## sinoite (Si2N2O), N antisite on the O site (N(O)), charge +1, spin 1, about Cs symmetry, nucleus: N with 3 Si at 1.69 to 1.74 Å, 2.79 Å from the atom with the most spin, mean of 2 alike
PBEsol on HSE06 geometries results
remark: HSE06, which gave the structure, may spread the hole too far
isotropic ¹⁴N hyperfine coupling a: 0.28 MHz
axial ¹⁴N hyperfine coupling b (A∥ = a + 2b): 1.78 MHz
quadrupole coupling eQVzz/h of ¹⁴N: -1.50 MHz
net spin on the atom (in its Voronoi cell): 0.066 electrons

## beta-Si3N4, Cr at the Si position (Cr(Si)), charge 0, spin 1, about Cs symmetry, nucleus: N with 2 Si at 1.71 to 1.72 Å and 1 Cr at 1.84 Å, 1.84 Å from the atom with the most spin, mean of 2 alike
HSE06 results
isotropic ¹⁴N hyperfine coupling a: -4.42 MHz
axial ¹⁴N hyperfine coupling b (A∥ = a + 2b): 1.02 MHz
quadrupole coupling eQVzz/h of ¹⁴N: -1.71 MHz
field-gradient asymmetry η: 0.09
net spin on the atom (in its Voronoi cell): 0.020 electrons
net s spin on the atom (in its PAW sphere): -0.003 electrons

## wurtzite AlN (P63mc), interstitial C, charge 0, spin 1, about Cs symmetry, nucleus: N with 1 C at 1.31 Å and 2 Al at 1.81 to 1.86 Å, 1.31 Å from the atom with the most spin
HSE06 results
remark: the ground state is unsure
isotropic ¹⁴N hyperfine coupling a: 7.94 MHz
axial ¹⁴N hyperfine coupling b (A∥ = a + 2b): 9.18 MHz
quadrupole coupling eQVzz/h of ¹⁴N: 1.30 MHz
field-gradient asymmetry η: 0.48
net spin on the atom (in its Voronoi cell): 0.649 electrons
net s spin on the atom (in its PAW sphere): 0.013 electrons

## wurtzite GaN (P63mc), Na on Ga's site, charge -1, spin 1/2, about Cs symmetry, nucleus: N with 3 Ga at 1.94 to 1.95 Å and 1 Na at 2.26 Å, with the most spin
DD-PBE0 on HSE06 geometries results
isotropic ¹⁴N hyperfine coupling a: 24.3 MHz
axial ¹⁴N hyperfine coupling b (A∥ = a + 2b): 35.5 MHz
quadrupole coupling eQVzz/h of ¹⁴N: 3.79 MHz
net spin on the atom (in its Voronoi cell): 0.750 electrons